DFT results

1. bixbyite In2O3, As interstitial, with the pure elements as reservoirs: r2SCAN with HSE06 band edges (remark: a lower state may be missing; an unsure finite-size correction; not checked against measurements) defect formation energy with EF halfway between the VBM and CBM 0.65 eV, stable charge state q at midgap EF 3 e
2. aqueous conversion of [Zr(C2H3O2)(OH)(H2O)6]²⁺ (dodecahedral, singlet, ligand bound by 1 carboxyl O) to [Zr(C2H3O2)(OH)(H2O)4]²⁺ (pentagonal bipyramidal, singlet, ligand bound by 2 carboxyl O), balanced by liquid water; ligand, in any protonation state: acetate: PBE0-D3(BJ)/SMD//B3LYP-D4 with no outer waters (remark: not checked against measurements) ΔG° at 25 °C -24.4 kJ/mol
3. beta-N4Si3, complex of Si-site Ti and a H interstitial, charge 0, spin 1/2, about Cs symmetry, nucleus: Si with 4 N at 1.67 to 1.75 Å, 3.02 Å from the atom with the most spin, mean of 2 alike: HSE06 (remark: the isotropic part lacks core polarization) isotropic HFCC of ²⁹Si -14.3 MHz, silicon-29 dipolar hyperfine coupling constant (A∥ − A_iso)/2 -1.26 MHz
4. fcc Cu bicrystal boundary of Σ3 asymmetric tilt type, (33-1)∥(1 1 13), tilt axis [1-10]: r2SCAN + Landauer transport (remark: this method missed its lab check) area-specific resistance 0.114 fΩ m², average reflection probability R for electrons incident from the (33-1) grain 13.2 %, average reflection probability R for electrons incident from the (1 1 13) grain 9.85 %, Landauer G/A 1.005 ×10¹⁵ S/m²
5. bare W(110), MoCl5 adsorbed on a full inhibitor layer of butanethiol (bound by BuSH → C4H9* + S* + ½ H2; 2.7 per nm²), 1.48 nm² cell: transition-state theory on r2SCAN+rVV10 (remark: not checked against measurements; the inhibitors move aside, over an unknown barrier; with estimated vibrations) Arrhenius desorption activation energy of the intact molecule at 400 °C 4.46 eV, log10 of the pre-exponential factor for molecular desorption in s⁻¹ at 400 °C 18.7, log10[k_des,mol (s⁻¹)] at 250 °C -24.3, log10[k_des,mol (s⁻¹)] at 400 °C -14.7, log10[k_des,mol (s⁻¹)] at 550 °C -8.7
6. Ta(NMe2)5 adsorbed on bare Mo(110), coverage 0.89 per nm², reacted: split into TaC8H24N4 (on Mo) and C2H6N (on Mo), 1 Ta-N bond opened: rev-vdW-DF2 (remark: the same calculation in r2SCAN+rVV10 missed its lab check; other products may be lower) reactive adsorption energy from the gas (negative if exothermic) -2.69 eV
7. a-AlN, one H2 molecule, at one cell's lowest site, centred 2.25 Å from the nearest atom of the undisturbed glass, closest contact H to N 2.01 Å: r2SCAN+rVV10 (remark: not checked against measurements; a learned potential made the glass; for the intact gas, which may also react with the glass) dissolution energy (referenced to the free gas, negative if favorable) 0.58 eV, zero-point energy correction to the solution energy 0.17 eV
8. reaction CH3CH2C(O)CCHCHCH* + O* → CH3CH2C(O)CCHCHC* + OH* on the Co(0001) surface: harmonic transition-state theory on rev-vdW-DF2 (remark: this method missed its lab check on barriers) log10 of the forward rate constant in s⁻¹ at 200 °C, per site at unit coverages 1.5, log10 of the forward rate constant in s⁻¹ at 300 °C, per site at unit coverages 3.5, log10 of the forward rate constant in s⁻¹ at 400 °C, per site at unit coverages 5.0, log10 of the reverse rate constant in s⁻¹ at 300 °C, per site at unit coverages 5.2
9. gas-phase dissociative electron attachment e⁻ + SiEt(OMe)2 → Si(OMe)2 + C2H5⁻: r2SCAN-D4//ωB97X-D3(BJ) (remark: not checked against measurements) 0 K thermochemical threshold energy 2.03 eV
10. pseudomorphic Re film on V(100), 1 monolayer: r2SCAN+rVV10 (remark: the slab's magnetism may be an artefact) work function 4.28 eV, minimum interatomic distance between the first monolayer and substrate V 2.47 angstrom, Bader partial charge per atom in the first layer -0.81 e, absolute Hirshfeld spin moment per atom of the top layer 0.01 Bohr magnetons, εd − EF (top layer) -0.40 eV
11. fragmentation of gaseous C2HF into CF and CH⁻ upon electron capture, parent molecule: fluoroacetylene: ωB97M-V//ωB97X-D3(BJ) (remark: not checked against measurements) 0 K thermochemical threshold energy 6.22 eV
12. amorphous oxide with a metal composition of In:Ga:Zn = 5:1:3, In atom (bonded to 6 O; 3.72 Å from the defect) at an O vacancy holding two H (charge +2; as one H on metal and a hydroxyl; the missing O was bonded to 3 In and 1 Ga; nearest metals Ga at 1.8 Å, In at 2.3 Å, In at 2.3 Å, In at 2.3 Å and In at 3.5 Å): LAK on r2SCAN geometries (remark: such values missed their lab check, which had only other elements; a learned potential made the glass) ¹¹⁵In C_Q -200 MHz
13. the reaction CHCCHCHC* → CHCHC* + CHC* on N-terminated ε-TaN(10-11): harmonic transition-state theory on optB88-vdW//rev-vdW-DF2 (remark: the same calculation in rev-vdW-DF2 missed its lab check on barriers; the barrier may be far too high, as the path may not begin at the reactant's lowest pose) log10(k1/s⁻¹), forward step, T = 200 °C -1.4, log10(k1/s⁻¹), forward step, T = 300 °C 1.1, log10(k1/s⁻¹), forward step, T = 400 °C 2.9, log10 of the reverse rate constant in s⁻¹ at 300 °C, per site at unit coverages 0.1
14. BuSH adsorbed on TiN(111), with a full layer of O in the places of the next N, and H on one O in three, coverage 1.08 per nm², intact: r2SCAN+rVV10 (remark: an idealized termination) Q_Bader(adsorbate), net 0.08 e, work function shift upon adsorption -0.02 eV
15. ferroelectric LiTaO3 [R3c], interstitial W: HSE06 (remark: a lower state may be missing; an unsure finite-size correction; the guest may have taken a host atom's site; this method missed its lab check on levels) E_ZPL (hole capture, initial charge +5) 3.08 eV, relaxation energy for hole capture in charge state +5 1.22 eV, mean phonon energy Eph for capture of a hole by the +5 charge state 76 meV, Huang–Rhys factor (lower bound) for hole capture in the +5 charge state 16.0, classical energy barrier for hole capture by multiphonon emission at charge +5 0.70 eV, PL peak position for radiative hole capture by the +5 charge state 1.86 eV
16. dissociative attachment process e + IrOF3 → O + IrF3⁻ in the gas phase: r2SCAN-D4//ωB97X-D3(BJ) (remark: not checked against measurements; a ground state's spin is unsure) 0 K thermochemical threshold energy 1.65 eV